DFT results

At the mBEEF level, Pt3Al (space group Pm-3m) (-2.25% uniaxial strain along [111]) shows a V/N of 14.0 Å3/atom.
At the vdW-DF3-opt2 level, In8P7As (space group F-43m) shows a V/N of 26.2 Å3/atom.
According to PBEsol, KCO2H (space group Cmcm) has a V/N of 13.7 Å3/atom.
At the TM level, Rb5NaSOTe (space group P4mm) shows a V/N of 41.4 Å3/atom.
At the r²SCAN level, Y4Au3Cd (space group P4/mmm) shows a V/N of 23.8 Å3/atom.
According to r²SCAN, NbVMo2 (space group F-43m) has a V/N of 15.5 Å3/atom.
According to r²SCAN, In5N4P (space group R3m) (uniaxial strain ∥ [0001]: -0.75%) has a V/N of 17.3 Å3/atom.
At the PET-OMAD-S (machine-learned potential) level, ZnTeO4 (space group P2/c) shows a V/N of 11.5 Å3/atom.
According to rev-vdW-DF2, BaYPd2Ga2 (space group P-3m1) has a V/N of 23.6 Å3/atom.
According to LDA, SnSSe (space group I212121) (remark: doubtful: it relaxed to a cell whose proportions differ from the given one's by over 8%) has a V/N of 26.8 Å3/atom.
At the PBEsol level, VIr2Zn (space group P4/mmm) shows a V/N of 13.5 Å3/atom.
According to r²SCAN, PbGe4C (space group P3m1) has a V/N of 20.9 Å3/atom.
At the r²SCAN level, Sn4Se3Te (space group Cmmm) shows a V/N of 28.4 Å3/atom.
According to r²SCAN, In3Al2AsSb4 (space group R3m) has a V/N of 31.4 Å3/atom.
According to PBEsol, La2GaZn2Ge (space group P-6m2) has a V/N of 22.6 Å3/atom.
At the PBEsol level, BeZn3S2Se2 (space group Pm) shows a V/N of 19.4 Å3/atom.